First-principles data

When the (0 0 1) surface plane of LuScRh8B8 [P-4m2] is calculated with r2SCAN, the r²SCAN adsorption energy E_ads of molecularly adsorbed CH4 is -0.40 eV.